First-principles data

cyclo[C(CH<sub>2</sub>CH<sub>3</sub>)CH(O)CHCHCHCH](ads) + O(ads) → cyclo[C(CH<sub>2</sub>CH<sub>2</sub>)CH(O)CHCHCHCH](ads) + OH(ads) on Ru(10-11) by rev-vdW-DF2 (remark: this method missed its lab check) -> E<sub>a</sub> relative to separately adsorbed reactants 1.38 eV
the reaction cyclo[C(CHCH2)CHCHCHCH]* + O* → cyclo[C(CHCH)CHCHCHCH]* + OH* on Mo(110) by RPBE//rev-vdW-DF2 -> E<sub>a</sub> relative to separately adsorbed reactants 1.40 eV
the reaction CCHCHCHCHC* + O* → CCHCHCHCC* + OH* on Ir(111) by r2SCAN+rVV10//rev-vdW-DF2 (remark: the same calculation in rev-vdW-DF2 missed its lab check) -> E<sub>a</sub> relative to separately adsorbed reactants 2.01 eV
the reaction RhCl(PF3)2* + H* → Rh(PF3)2* + HCl* on Rh(111) precovered with 12.7 H per nm², 1.57 nm² cell by r2SCAN+rVV10//rev-vdW-DF2 (remark: the same calculation in rev-vdW-DF2 missed its lab check on clean surfaces' barriers; the slab's lower magnetic state isn't used) -> E<sub>a</sub> relative to separately adsorbed reactants 1.46 eV